Relaxed structures from a DFT study of one triplet O2 molecule in amorphous MgSiO3

They can include metastable forms, forms that only their symmetry keeps from distorting, and reference structures, such as a clean host or a free molecule. Many lattices were held, and may come from another functional. Learned potentials proposed many of the starting structures, and made any amorphous part.

A cell of the film with one added O2 (22 Mg, 68 O and 22 Si atoms, net moment 2 μB), relaxed in r2SCAN+rVV10:
112
Lattice="11.0697 0.0498 -0.2402 0.0498 10.888 -0.0206 -0.242 -0.0206 10.9613" pbc="T T T"
O 7.003 1.652 0.05
Mg 6.012 3.377 -0.007
O 2.724 6.919 0.007
O 5.087 10.665 0.148
O 4.454 4.795 0.267
Si 9.046 9.847 0.389
O 9.851 0.319 0.532
Si 3.248 3.77 0.473
O 1.942 10.884 0.528
Mg 8.775 2.047 0.765
Si 7.364 5.591 0.916
O 4.054 2.499 1.111
Mg 3.634 0.601 1.218
Mg 10.069 4.837 1.264
O 8.767 6.278 1.268
O 7.295 4.061 1.487
O 2.093 4.234 1.518
O 6.225 6.636 1.516
Mg 10.118 7.674 1.681
Mg 0.472 10.854 1.741
O 8.736 9.134 1.783
O 0.342 6.141 1.923
Mg 6.95 8.447 2.282
O 0.582 8.94 2.424
Si 1.671 5.459 2.53
O 8.291 1.42 2.588
Mg 2.72 8.414 2.625
O 2.894 6.492 2.653
O 3.459 10.28 2.658
O 10.024 3.706 2.84
O 6.245 10.432 2.804
O 4.906 8.3 2.894
Mg 4.846 6.344 2.955
Mg 4.323 2.863 3.205
Mg 7.946 3.429 3.338
Si 7.002 0.897 3.369
Si 4.805 9.822 3.418
O 6.031 2.133 3.536
O 2.721 1.902 3.562
O 0.679 0.141 3.807
O 4.834 4.578 3.9
O 1.24 4.784 3.948
O 7.954 8.079 3.949
Si 0.628 9.372 3.999
Si 10.97 3.949 4.126
O 8.078 5.25 4.147
Si 1.623 1.361 4.539
Si 7.627 6.685 4.633
O 1.99 8.674 4.569
O 5.992 6.632 4.735
O 10.532 8.845 4.7
O 7.457 0.329 4.891
O 0.529 2.492 4.963
O 4.677 10.047 4.986
Mg 8.715 9.554 5.132
O 8.489 2.745 5.227
Si 5.289 5.231 5.311
O 10.418 4.662 5.477
Si 8.322 1.346 5.947
O 3.939 5.939 5.889
O 2.071 0.681 5.961
Mg 0.756 7.637 6.024
Mg 3.008 9.698 6.003
Mg 8.474 4.516 6.072
O 9.592 0.378 6.202
O 8.246 6.758 6.206
O 6.26 4.527 6.371
Mg 5.76 10.371 6.533
O 7.334 9.19 6.6
O 4.797 1.369 6.917
O 1.505 6.129 6.92
Mg 0.75 4.218 6.979
O 1.323 9.248 7.039
Mg 0.329 0.486 7.116
Si 3 5.555 7.136
O 7.395 1.514 7.287
O 2.801 3.968 7.255
Si 7.51 7.765 7.281
Mg 2.984 1.961 7.417
O 4.313 9.039 7.449
O 6.122 7.008 7.695
O 0.971 2.289 7.823
Si 5.934 1.75 7.997
O 8.479 4.517 8.126
Mg 6.523 4.816 8.343
Si 4.723 7.689 8.265
O 3.77 6.342 8.38
O 8.363 7.857 8.627
Si 1.055 9.021 8.615
O -0.103 7.872 8.652
O 5.814 0.327 8.893
O 5.748 3.067 8.894
O -0.052 4.192 8.969
O 0.333 10.482 9.024
O 2.693 0.717 9.151
Si 0.934 2.943 9.317
Si 9.509 4.567 9.348
Si 9.728 7.608 9.401
O 2.302 8.893 9.546
Mg 3.949 9.944 9.456
O 4.965 8.148 9.779
O 9.794 6.087 9.897
Si 1.334 0.45 10.012
O 2.301 3.494 9.983
O 0.41 1.799 10.307
O 6.624 5.416 10.301
O 1.59 6.294 10.383
Si 6.195 0.227 10.502
O 7.424 9.989 10.538
O 9.307 3.666 10.682
Mg 4.906 6.487 10.746
O 9.783 8.621 10.675

A cell of the film with one added O2 (22 Mg, 68 O and 22 Si atoms, net moment 2 μB), relaxed in r2SCAN+rVV10:
112
Lattice="11.0697 0.0498 -0.2402 0.0498 10.888 -0.0206 -0.242 -0.0206 10.9613" pbc="T T T"
O 9.824 8.648 -0.151
Mg 6.007 3.387 -0.118
O 7.455 9.961 -0.072
O 6.879 1.658 0.141
O 4.448 4.708 0.056
O 4.873 10.747 0.168
Si 3.221 3.767 0.413
O 9.745 0.378 0.58
Si 8.938 9.905 0.557
O 1.831 0.032 0.726
Mg 8.66 2.145 0.764
Si 7.304 5.544 0.888
O 3.968 2.557 1.203
Mg 9.983 4.951 1.206
O 2.059 4.408 1.346
O 8.6 6.422 1.342
Mg 2.385 8.719 1.297
O 7.418 4.022 1.443
O 6.08 6.464 1.472
Mg 3.63 0.655 1.567
O 0.268 6.287 1.691
Mg 0.264 0.078 1.878
Mg 10.073 7.76 1.904
O 8.782 9.283 2.024
O 2.86 6.838 2.116
Mg 7.222 8.058 2.206
Si 1.677 5.726 2.252
O 0.613 8.986 2.389
O 3.411 9.862 2.505
O 8.226 1.49 2.574
O 5.737 0.09 2.754
O 10.147 3.814 2.786
Mg 4.709 6.61 2.938
O 5.489 8.41 2.932
Mg 4.412 2.969 3.234
Si 4.782 9.767 3.345
Si 6.885 1.082 3.354
Mg 8.078 3.41 3.371
O 3.045 1.597 3.556
O 6.195 2.47 3.74
O 1.316 5.114 3.744
O 0.808 0.136 3.813
O 4.614 4.782 3.853
O 8.24 7.816 3.897
Si 0.848 9.329 3.98
Si 0.129 4.044 4.226
O 8.116 5.116 4.249
Si 1.801 1.317 4.511
O 10.671 8.85 4.648
O 7.45 0.278 4.747
O 0.898 2.655 4.686
O 6.062 6.63 4.745
Si 7.694 6.563 4.695
O 2.08 8.671 4.763
Mg 8.8 9.471 4.919
O 4.622 10.019 4.923
O 8.645 2.651 5.289
Si 5.213 5.303 5.28
O 10.597 4.648 5.393
Si 8.337 1.222 5.876
O 3.926 6.079 5.94
O 2.046 0.682 6.007
Mg 8.665 4.43 6.06
Mg 0.898 7.705 6.09
Mg 3.082 9.717 6.105
O 9.597 0.249 6.17
Mg 5.921 10.469 6.242
O 6.1 4.497 6.332
O 8.287 6.668 6.271
O 7.362 9.123 6.399
O 4.67 1.22 7.013
Mg 0.798 4.246 7.015
O 1.526 6.153 7.039
O 7.197 1.271 7.063
Mg 0.347 0.337 7.191
O 2.825 3.979 7.235
Si 3.032 5.579 7.187
Si 7.559 7.787 7.236
O 1.433 9.179 7.361
Mg 2.925 1.954 7.486
O 4.28 9.015 7.54
O 6.187 7.044 7.732
O 0.893 2.272 7.843
Si 5.879 1.604 8.007
O 8.48 4.418 8.073
Mg 6.51 4.751 8.243
Si 4.78 7.684 8.303
O 3.848 6.306 8.45
O 8.436 8.053 8.549
O 5.817 2.978 8.828
O 8.762 0.107 8.878
Si 1.089 8.918 8.93
O 5.859 0.269 9.003
O 9.026 1.3 8.958
O -0.067 4.23 9.022
O -0.036 7.76 8.978
O 2.597 0.615 9.195
Si 0.862 2.925 9.338
Si 9.451 4.556 9.337
O 0.331 10.376 9.261
Si 9.634 7.638 9.517
Mg 3.915 9.907 9.494
O 4.956 8.133 9.836
O 2.288 3.392 9.93
O 9.543 6.084 9.914
O 2.222 8.754 10.065
Si 1.302 0.455 10.161
O 6.635 5.354 10.255
O 0.373 1.803 10.377
Si 6.048 0.226 10.647
O 9.278 3.671 10.676
Mg 4.856 6.414 10.682

A cell of the film with one added O2 (22 Mg, 68 O and 22 Si atoms, net moment 2 μB), relaxed in r2SCAN+rVV10:
112
Lattice="11.0697 0.0498 -0.2402 0.0498 10.888 -0.0206 -0.242 -0.0206 10.9613" pbc="T T T"
O 9.812 8.618 -0.194
Mg 6.039 3.416 -0.058
O 7.404 9.91 -0.062
O 4.416 4.757 0.026
O 4.809 10.846 0.054
O 6.844 1.627 0.219
Si 3.181 3.821 0.363
O 9.693 0.31 0.503
Si 8.916 9.81 0.513
O 1.65 0.141 0.707
Mg 8.69 2.045 0.652
Si 7.325 5.576 0.996
Mg 10.113 5.001 1.144
O 3.928 2.612 1.163
O 1.965 4.492 1.219
Mg 2.334 8.618 1.278
Mg 3.426 0.73 1.356
O 8.672 6.336 1.442
O 6.129 6.592 1.511
O 7.271 4.047 1.564
Mg 0.15 0.018 1.915
O 0.264 6.358 1.987
O 8.789 9.274 2.023
O 2.9 6.794 2.153
Si 1.699 5.713 2.313
Mg 7.043 8.346 2.345
O 3.461 9.923 2.255
Mg 9.932 7.685 2.405
O 0.666 8.991 2.377
O 8.289 1.576 2.534
O 6.173 10.581 2.58
O 10.263 3.826 2.744
Mg 4.729 6.5 2.958
Mg 4.368 2.883 3.109
O 5.266 8.344 3.134
Si 7.04 0.896 3.24
Si 4.743 9.834 3.213
Mg 8.309 3.45 3.296
O 2.909 1.644 3.444
O 5.978 1.996 3.803
O 4.68 4.596 3.839
O 1.498 4.959 3.764
O 0.768 0.107 3.858
O 8.211 7.853 3.954
Si 0.912 9.308 3.955
Si 0.202 4.023 4.231
O 8.281 5.126 4.21
Si 1.77 1.308 4.507
O 10.717 8.683 4.514
O 6.113 6.418 4.61
O 4.467 10.543 4.642
O 7.624 0.237 4.698
Si 7.73 6.516 4.687
O 0.835 2.601 4.756
O 2.157 8.746 4.788
Mg 8.96 9.447 5.112
O 8.663 2.682 5.207
Si 5.259 5.155 5.256
O 10.664 4.693 5.37
Mg 5.554 0.987 5.458
O 5.028 8.322 5.622
O 6.057 8.989 5.668
Si 8.44 1.244 5.836
O 3.969 5.946 5.873
O 2.122 0.712 6
O 9.732 0.354 6.148
Mg 8.734 4.445 6.066
Mg 0.966 7.739 6.104
Mg 3.205 9.825 6.07
O 8.19 6.535 6.293
O 6.145 4.406 6.353
O 8.208 9.086 6.833
O 7.199 1.397 6.928
Mg 0.833 4.308 7.021
O 1.609 6.195 7.027
O 4.678 1.473 7.094
Mg 0.424 0.329 7.216
Si 3.098 5.577 7.178
O 2.831 3.994 7.288
Si 7.713 7.708 7.379
O 1.257 9.235 7.368
Mg 2.883 2.004 7.539
O 6.149 7.279 7.674
O 3.975 9.028 7.707
O 0.888 2.301 7.773
Si 5.989 1.628 8.048
O 8.544 4.461 8.119
Mg 6.577 4.755 8.291
Si 4.737 7.76 8.343
O 3.942 6.288 8.414
O 8.294 7.372 8.835
O 5.98 2.985 8.905
O -0.16 7.691 8.914
Si 0.905 8.909 8.927
O 6.018 0.293 8.974
O -0.039 4.233 8.998
O 2.375 0.56 9.166
Si 0.843 2.902 9.28
O 0.1 10.331 9.289
Si 9.505 4.51 9.395
Si 9.652 7.453 9.646
Mg 3.692 9.855 9.557
O 2.274 3.289 9.919
O 4.868 8.157 9.899
Si 1.063 0.442 10.134
O 2.019 8.743 10.1
O 0.174 1.82 10.245
O 9.833 5.933 10.18
O 6.671 5.357 10.345
Si 6.039 0.216 10.613
O 9.246 3.594 10.695
Mg 4.94 6.433 10.707

A cell of the film with one added O2 (22 Mg, 68 O and 22 Si atoms, net moment 2 μB), relaxed in r2SCAN+rVV10:
112
Lattice="11.0697 0.0498 -0.2402 0.0498 10.888 -0.0206 -0.242 -0.0206 10.9613" pbc="T T T"
O 9.792 8.603 -0.199
Mg 6.028 3.426 -0.055
O 7.404 9.921 -0.101
O 4.395 4.759 0.048
O 4.8 10.795 0.019
O 6.806 1.62 0.22
Si 3.159 3.812 0.358
O 9.687 0.292 0.511
Si 8.899 9.795 0.51
Mg 8.663 2.013 0.647
O 1.689 0.087 0.672
Si 7.287 5.592 1.002
Mg 10.081 4.991 1.149
O 3.889 2.6 1.171
O 1.926 4.486 1.189
Mg 2.324 8.616 1.232
Mg 3.463 0.691 1.339
O 8.646 6.328 1.447
O 6.094 6.623 1.506
O 7.221 4.06 1.566
Mg 0.176 0.008 1.874
O 0.23 6.345 2.01
O 8.745 9.257 2.015
O 2.874 6.78 2.127
O 3.465 9.882 2.244
Si 1.671 5.7 2.299
O 0.66 8.981 2.325
Mg 9.887 7.67 2.43
Mg 7.002 8.357 2.394
O 8.23 1.567 2.523
O 6.141 10.531 2.629
O 10.236 3.814 2.74
Mg 4.694 6.491 2.962
Mg 4.351 2.911 3.114
O 5.241 8.303 3.245
Si 7.004 0.874 3.254
Mg 8.277 3.444 3.279
Si 4.7 9.78 3.26
O 2.932 1.636 3.486
O 1.497 4.92 3.742
O 0.789 0.076 3.828
O 5.924 1.96 3.807
O 4.714 4.625 3.849
Si 0.911 9.274 3.904
O 8.21 7.846 3.966
Si 0.19 3.998 4.218
O 8.221 5.116 4.19
Si 1.761 1.286 4.507
O 10.705 8.656 4.451
O 7.623 0.241 4.702
O 0.804 2.566 4.732
O 6.1 6.495 4.706
Si 7.717 6.513 4.699
O 2.134 8.676 4.744
O 4.384 10.462 4.682
Mg 8.996 9.462 5.097
O 8.653 2.689 5.173
Si 5.251 5.204 5.28
Mg 5.434 0.976 5.443
O 10.664 4.688 5.357
O 6.142 9.032 5.688
Si 8.427 1.264 5.828
O 3.932 5.993 5.853
O 2.093 0.688 6.005
O 9.723 0.373 6.13
Mg 8.721 4.433 6.053
Mg 0.93 7.688 6.064
Mg 3.108 9.759 6.059
O 8.245 6.471 6.287
O 6.106 4.429 6.38
O 6.082 9.929 6.525
O 8.422 8.979 6.845
O 7.236 1.461 6.958
Mg 0.814 4.31 7.031
O 4.677 1.548 7.089
O 1.605 6.197 7.069
Mg 0.4 0.319 7.214
O 2.812 3.982 7.241
Si 3.094 5.564 7.165
O 1.226 9.197 7.325
Si 7.795 7.648 7.369
Mg 2.866 1.998 7.529
O 6.191 7.311 7.56
O 3.947 8.907 7.589
O 0.873 2.29 7.773
Si 5.993 1.674 8.037
O 8.537 4.439 8.125
Mg 6.568 4.763 8.302
Si 4.773 7.706 8.258
O 4.022 6.21 8.386
O 10.89 7.712 8.683
O 5.99 0.322 8.949
O 5.978 3.007 8.926
O 8.27 7.3 8.86
Si 0.895 8.871 8.892
O -0.05 4.21 9.014
O 2.393 0.527 9.117
Si 0.839 2.883 9.282
O 0.115 10.308 9.264
Si 9.491 4.483 9.405
Mg 3.716 9.807 9.48
Si 9.637 7.422 9.662
O 4.903 8.14 9.805
O 2.281 3.277 9.898
O 2.034 8.708 10.042
Si 1.097 0.405 10.103
O 9.829 5.902 10.199
O 0.205 1.782 10.251
O 6.646 5.37 10.349
Si 6.023 0.212 10.585
O 9.226 3.562 10.701
Mg 4.915 6.438 10.68

A cell of the film with one added O2 (22 Mg, 68 O and 22 Si atoms, net moment 2 μB), relaxed in r2SCAN+rVV10:
112
Lattice="11.0697 0.0498 -0.2402 0.0498 10.888 -0.0206 -0.242 -0.0206 10.9613" pbc="T T T"
O 9.86 8.616 -0.186
Mg 6.085 3.454 -0.097
O 4.46 4.733 0.066
O 4.872 10.806 0.104
O 6.87 1.665 0.165
Si 3.236 3.78 0.411
Si 8.92 9.859 0.444
O 9.709 0.348 0.484
O 1.68 0.092 0.737
Mg 8.689 2.099 0.653
Si 7.399 5.569 0.985
Mg 10.176 4.971 1.124
O 3.986 2.552 1.169
Mg 3.471 0.684 1.376
O 2.079 4.425 1.355
O 8.757 6.321 1.396
Mg 2.335 8.645 1.352
O 7.376 4.029 1.526
O 6.209 6.561 1.551
O 0.373 6.367 1.765
Mg 0.148 0.086 1.918
O 8.747 9.274 1.929
Mg 10.042 7.751 1.958
O 2.961 6.81 2.173
Si 1.753 5.736 2.303
O 3.485 9.918 2.325
Mg 7.063 8.347 2.352
O 0.581 9.029 2.432
O 8.291 1.576 2.522
O 6.197 10.564 2.603
O 10.308 3.831 2.741
Mg 4.792 6.464 2.987
Mg 4.384 2.828 3.108
O 5.298 8.316 3.127
Si 7.054 0.895 3.247
Mg 8.361 3.453 3.296
Si 4.783 9.803 3.26
O 2.934 1.599 3.473
O 5.982 1.971 3.82
O 4.776 4.534 3.796
O 1.424 5.118 3.791
O 0.702 0.193 3.863
O 8.143 7.909 3.959
Si 0.786 9.391 4.019
O 8.303 5.158 4.176
Si 0.204 4.084 4.254
Si 1.768 1.337 4.526
O 6.122 6.363 4.633
O 7.637 0.253 4.702
Si 7.743 6.545 4.667
O 10.645 8.832 4.676
O 4.553 10.446 4.73
O 0.931 2.699 4.779
O 2.063 8.823 4.779
Mg 8.822 9.441 5.133
O 8.712 2.655 5.187
Si 5.388 5.008 5.233
O 10.609 4.69 5.388
Mg 5.591 0.943 5.481
O 4.287 7.936 5.509
O 5.424 8.376 5.655
Si 8.432 1.248 5.862
O 2.093 0.71 6.012
Mg 8.628 4.421 6.048
O 4.077 5.558 5.988
Mg 0.936 7.768 6.109
Mg 3.17 9.801 6.116
O 9.666 0.319 6.265
O 6.404 4.32 6.266
O 8.197 6.6 6.282
O 7.688 9.153 6.657
O 7.176 1.439 6.926
O 1.628 6.171 6.895
O 4.655 1.607 7.023
Mg 0.764 4.293 7.038
Mg 0.389 0.311 7.24
Si 3.062 5.498 7.22
Si 7.572 7.748 7.318
O 1.357 9.242 7.392
O 2.696 3.955 7.469
Mg 2.844 1.972 7.557
O 6.104 7.093 7.745
O 0.841 2.236 7.836
O 4.064 9.053 7.756
Si 5.943 1.729 8.008
O 8.555 4.477 8.095
Mg 6.603 4.841 8.254
O 3.814 6.321 8.437
Si 4.707 7.721 8.393
O 8.32 7.632 8.735
O 5.88 0.397 8.94
O 5.963 3.083 8.869
O -0.115 7.726 8.874
Si 0.981 8.919 8.944
O -0.015 4.24 9.013
O 2.441 0.573 9.225
Si 0.859 2.902 9.319
O 0.16 10.34 9.295
Si 9.515 4.535 9.363
Si 9.658 7.518 9.562
Mg 3.754 9.858 9.588
O 4.885 8.114 9.942
O 2.271 3.295 9.993
O 9.767 5.994 10.073
O 2.064 8.74 10.133
Si 1.113 0.446 10.167
O 0.223 1.82 10.319
O 6.708 5.385 10.344
Si 6.049 0.262 10.563
O 9.291 3.624 10.673
O 7.223 9.958 10.724
Mg 4.965 6.425 10.791

A cell of the film with one added O2 (22 Mg, 68 O and 22 Si atoms, net moment 2 μB), relaxed in r2SCAN+rVV10:
112
Lattice="11.0697 0.0498 -0.2402 0.0498 10.888 -0.0206 -0.242 -0.0206 10.9613" pbc="T T T"
O 9.86 8.667 -0.209
Mg 6.108 3.494 -0.137
O 6.87 1.711 0.129
O 4.474 4.702 0.097
O 4.892 10.809 0.123
Si 8.926 9.913 0.431
O 9.715 0.402 0.505
Si 3.255 3.745 0.462
Mg 8.675 2.154 0.663
O 1.745 0.073 0.751
Si 7.399 5.596 0.941
Mg 10.14 4.995 1.154
O 3.985 2.551 1.281
O 2.062 4.423 1.337
O 8.739 6.376 1.364
Mg 2.351 8.696 1.356
Mg 3.533 0.662 1.452
O 7.432 4.056 1.487
O 6.189 6.551 1.512
O 0.357 6.39 1.721
Mg 0.18 0.142 1.902
Mg 10.037 7.796 1.916
O 8.728 9.307 1.902
O 2.968 6.815 2.064
Si 1.746 5.762 2.239
Mg 7.076 8.321 2.312
O 0.559 9.079 2.45
O 3.525 9.89 2.397
O 8.227 1.618 2.518
O 6.193 10.546 2.658
O 10.317 3.859 2.763
Mg 4.813 6.425 2.965
Mg 4.385 2.832 3.22
O 5.35 8.256 3.164
Si 7.034 0.901 3.278
Mg 8.374 3.468 3.308
Si 4.821 9.728 3.334
O 2.952 1.563 3.543
O 1.435 5.172 3.75
O 4.884 4.558 3.849
O 0.642 0.267 3.876
O 5.946 1.917 3.915
O 8.168 7.893 3.9
Si 0.717 9.462 4.041
O 8.257 5.177 4.168
Si 0.234 4.135 4.254
Si 1.751 1.359 4.564
O 7.686 0.271 4.702
Si 7.744 6.579 4.682
O 3.446 6.997 4.659
O 10.601 8.867 4.7
O 0.98 2.768 4.803
O 6.115 6.455 4.811
O 1.999 8.944 4.811
O 4.619 10.263 4.845
Mg 8.755 9.431 5.098
O 8.789 2.649 5.198
Si 5.51 4.989 5.299
O 10.635 4.761 5.38
O 4.021 7.675 5.5
Mg 5.652 0.777 5.553
Si 8.46 1.256 5.881
O 2.065 0.725 6.046
Mg 8.672 4.431 6.032
Mg 0.928 7.787 6.125
Mg 3.165 9.81 6.148
O 6.603 4.3 6.247
O 4.242 5.255 6.239
O 9.65 0.293 6.333
O 8.292 6.677 6.27
O 7.414 9.152 6.474
O 1.728 6.177 6.85
O 7.184 1.43 6.933
O 4.654 1.632 6.986
Mg 0.748 4.321 7.065
Si 7.529 7.798 7.24
Mg 0.379 0.308 7.287
Si 3.094 5.443 7.325
O 1.396 9.242 7.414
Mg 2.837 1.962 7.577
O 2.607 3.948 7.637
O 6.125 7.044 7.707
O 4.126 9.02 7.692
O 0.806 2.231 7.875
Si 5.931 1.764 7.984
O 8.628 4.463 8.077
Mg 6.67 4.851 8.223
Si 4.755 7.711 8.37
O 3.821 6.337 8.512
O 8.356 7.871 8.622
O 5.962 3.121 8.833
O 5.819 0.437 8.931
O -0.071 7.73 8.889
Si 1.03 8.919 8.966
O 0.053 4.287 9.085
O 2.476 0.559 9.207
O 0.205 10.334 9.33
Si 0.894 2.912 9.351
Si 9.554 4.569 9.364
Si 9.638 7.598 9.508
Mg 3.821 9.865 9.559
O 4.965 8.136 9.908
O 9.669 6.067 10.004
O 2.319 3.213 10.051
O 2.129 8.739 10.135
Si 1.17 0.45 10.182
O 6.703 5.403 10.304
O 0.265 1.813 10.353
Si 6.05 0.301 10.55
O 9.326 3.668 10.681
O 7.247 10.023 10.68
Mg 4.91 6.422 10.753

A cell of the film with one added O2 (22 Mg, 68 O and 22 Si atoms, net moment 2 μB), relaxed in r2SCAN+rVV10:
112
Lattice="11.0697 0.0498 -0.2402 0.0498 10.888 -0.0206 -0.242 -0.0206 10.9613" pbc="T T T"
O 9.856 8.621 -0.188
Mg 6.081 3.459 -0.107
O 4.452 4.723 0.069
O 4.871 10.805 0.105
O 6.864 1.672 0.153
Si 3.228 3.771 0.42
Si 8.913 9.866 0.437
O 9.702 0.354 0.485
O 1.683 0.086 0.734
Mg 8.679 2.106 0.653
Si 7.392 5.566 0.982
Mg 10.166 4.971 1.132
O 3.973 2.546 1.186
Mg 3.473 0.675 1.381
O 2.069 4.426 1.355
O 8.747 6.323 1.393
Mg 2.328 8.649 1.356
O 7.38 4.026 1.522
O 6.197 6.55 1.551
O 0.364 6.369 1.762
Mg 0.146 0.098 1.911
Mg 10.03 7.757 1.942
O 8.728 9.277 1.919
O 2.955 6.81 2.173
Si 1.745 5.738 2.301
Mg 7.055 8.335 2.344
O 3.484 9.91 2.331
O 0.561 9.038 2.429
O 8.274 1.577 2.519
O 6.185 10.561 2.608
O 10.309 3.827 2.745
Mg 4.786 6.456 2.993
Mg 4.371 2.819 3.124
O 5.3 8.306 3.134
Si 7.041 0.893 3.249
Mg 8.363 3.446 3.297
Si 4.78 9.791 3.269
O 2.925 1.583 3.481
O 5.969 1.961 3.833
O 4.767 4.528 3.808
O 1.42 5.122 3.79
O 0.676 0.204 3.864
O 8.142 7.897 3.943
Si 0.755 9.401 4.017
O 8.306 5.151 4.173
Si 0.204 4.086 4.258
Si 1.755 1.333 4.531
O 6.123 6.352 4.636
O 7.634 0.252 4.7
Si 7.745 6.538 4.662
O 10.623 8.835 4.679
O 4.549 10.418 4.745
O 0.935 2.705 4.786
O 2.036 8.836 4.771
Mg 8.794 9.433 5.122
O 8.725 2.644 5.189
Si 5.404 4.987 5.238
O 10.609 4.696 5.39
Mg 5.592 0.911 5.489
O 4.172 7.863 5.466
O 5.309 8.287 5.667
Si 8.428 1.241 5.864
O 2.077 0.702 6.016
Mg 8.628 4.412 6.046
O 4.115 5.51 6.04
Mg 0.931 7.763 6.099
Mg 3.153 9.787 6.119
O 9.65 0.301 6.279
O 6.441 4.303 6.253
O 8.203 6.605 6.276
O 7.602 9.144 6.608
O 7.168 1.434 6.925
O 1.643 6.17 6.883
O 4.646 1.616 7.01
Mg 0.759 4.297 7.044
Mg 0.378 0.303 7.245
Si 3.065 5.487 7.241
Si 7.557 7.75 7.301
O 1.363 9.231 7.39
O 2.678 3.951 7.499
Mg 2.833 1.965 7.555
O 0.827 2.233 7.838
O 6.109 7.067 7.758
O 4.071 9.038 7.75
Si 5.93 1.738 7.999
O 8.557 4.473 8.093
Mg 6.604 4.846 8.245
Si 4.713 7.712 8.4
O 3.806 6.321 8.458
O 8.338 7.689 8.701
O 5.855 0.406 8.933
O 5.953 3.091 8.858
O -0.096 7.712 8.887
Si 0.994 8.91 8.944
O -0.013 4.245 9.024
O 2.44 0.567 9.217
Si 0.852 2.898 9.322
O 0.165 10.328 9.293
Si 9.511 4.538 9.363
Si 9.656 7.53 9.552
Mg 3.764 9.858 9.582
O 4.899 8.114 9.945
O 2.264 3.277 10.005
O 9.736 6.004 10.062
O 2.078 8.738 10.132
Si 1.115 0.44 10.163
O 0.217 1.809 10.317
O 6.7 5.383 10.341
Si 6.043 0.269 10.555
O 9.291 3.628 10.676
O 7.223 9.97 10.704
Mg 4.949 6.418 10.792

A cell of the film (22 Mg, 66 O and 22 Si atoms), relaxed in r2SCAN+rVV10:
110
Lattice="11.0697 0.0498 -0.2402 0.0498 10.888 -0.0206 -0.242 -0.0206 10.9613" pbc="T T T"
O 9.905 8.649 -0.171
O 6.864 1.645 0.108
O 4.973 10.653 0.053
O 4.476 4.524 0.181
Si 3.119 3.722 0.421
Si 8.969 9.872 0.459
O 9.768 0.359 0.571
Mg 8.683 2.077 0.688
O 1.823 10.859 0.704
Si 7.257 5.577 0.936
O 1.927 4.566 1.144
Mg 9.983 5.038 1.163
Mg 3.645 0.546 1.258
Mg 2.327 8.724 1.323
O 3.576 2.474 1.362
O 8.544 6.448 1.39
O 7.361 4.047 1.483
O 6.006 6.491 1.469
Mg 0.253 0.092 1.934
O 0.19 6.375 1.942
O 8.657 9.302 1.922
O 2.836 6.848 2.128
Mg 7.135 8.095 2.248
Si 1.638 5.752 2.263
Mg 9.926 7.786 2.286
O 3.48 9.938 2.427
O 8.199 1.611 2.522
O 0.601 9.038 2.454
O 10.225 3.847 2.742
O 6.011 10.777 2.659
Mg 4.668 6.582 2.944
Mg 4.388 3.055 3.107
O 5.411 8.345 3.075
Si 6.986 0.98 3.334
Mg 8.276 3.444 3.319
Si 4.817 9.783 3.328
O 1.468 4.968 3.706
O 0.99 0.172 3.842
O 4.768 4.775 3.829
O 5.984 2.157 3.86
O 8.375 7.81 3.861
Si 0.927 9.366 4.023
O 3.244 1.806 4.1
Si 0.177 4.038 4.221
O 8.172 5.128 4.196
O 7.649 0.286 4.694
Si 1.831 1.356 4.702
O 0.827 2.61 4.736
Si 7.793 6.573 4.693
O 10.729 8.895 4.667
O 6.164 6.645 4.777
O 2.15 8.663 4.784
O 4.586 10.247 4.856
Mg 8.854 9.502 5.07
Mg 4.829 1.232 5.171
O 8.71 2.666 5.202
Si 5.348 5.292 5.269
O 10.645 4.71 5.358
Si 8.409 1.251 5.874
O 4.019 5.963 5.953
Mg 8.626 4.421 6.052
Mg 0.938 7.71 6.119
Mg 3.198 9.659 6.135
O 9.671 0.307 6.226
O 2.069 0.644 6.155
O 6.258 4.452 6.279
O 8.359 6.587 6.27
O 7.623 9.074 6.479
O 4.663 1.612 6.999
Mg 0.78 4.282 7.04
O 1.614 6.166 7.043
O 7.346 1.491 7.084
O 2.772 3.935 7.247
Si 3.086 5.509 7.191
Mg 0.36 0.271 7.271
Si 7.64 7.729 7.256
O 1.383 9.172 7.388
O 4.109 8.822 7.613
Mg 2.885 1.976 7.677
O 6.21 6.999 7.677
Si 5.978 1.69 7.937
O 0.846 2.24 7.869
O 8.529 4.494 8.098
Mg 6.556 4.826 8.221
Si 4.811 7.576 8.317
O 3.954 6.128 8.483
O 8.392 7.756 8.677
O 5.939 3.046 8.815
O 5.817 0.354 8.88
Si 1.04 8.863 8.945
O -0.055 7.674 8.96
O -0.048 4.225 9.055
O 2.548 0.551 9.251
O 0.249 10.317 9.283
Si 0.824 2.887 9.351
Si 9.472 4.541 9.379
Mg 3.881 9.763 9.466
Si 9.664 7.546 9.593
O 2.295 3.301 9.903
O 4.963 8.018 9.855
O 9.675 6.006 10.105
O 2.167 8.703 10.092
Si 1.212 0.399 10.17
O 6.622 5.358 10.289
O 0.319 1.772 10.388
Si 6.111 0.222 10.482
O 7.348 9.999 10.601
O 9.249 3.618 10.681
Mg 4.783 6.286 10.674
Mg 5.926 3.418 10.751
